Computed values

HSE06+D3 gives CaBiBS$_{4}$ (C2/m, monoclinic) a cell volume per atom of 23 Å3/atom.
DFT-HSE06 predicts that a neutral Ni vacancy (site 4 of 5) in Mn3FeNi12 (Cmmm) (32-atom cell, from the pure elements) (remark: doubtful: it includes the strain energy of another functional's geometry) has a defect formation energy of 2.1 eV.
rev-vdW-DF2 predicts that the (10$\bar{1}$0) facet of SnTe$_{2}$ (P$\bar{3}$m1, trigonal) (11.1 Å thick) has an E$_{vac}$ − E$_{F}$ of 4.7 eV.
DFT-r2SCAN predicts that the (101) surface of MoSi2-type Ti2Pd (I4/mmm) (8.8 Å film) has an E$_{vac}$ − E$_{F}$ of 3.2 eV.
DFT-PBEsol predicts that the (311) facet of ThS$_{2}$ (Fm$\bar{3}$m, cubic) (11.9 Å thick) has a calculated minimum direct band gap of 2.126 eV.
DFT-r2SCAN predicts that a (10$\bar{1}$0)-oriented film of TiCu$_{2}$ (≈7 Å thick, Cu → Co substitution at the outermost Cu sites) (remark: doubtful) has a net magnetization of 0.3 μB per atom.
SevenNet-0 (machine-learned potential) predicts that BeZn$_{3}$S$_{2}$Se$_{2}$ (R3m, rhombohedral) has a cell volume per atom of 20 Å3/atom.
BEEF-vdW gives the (001) facet of AgBS$_{2}$ (C2/c, monoclinic) (9.2 Å thick) a VBM depth below vacuum of 6.3 eV.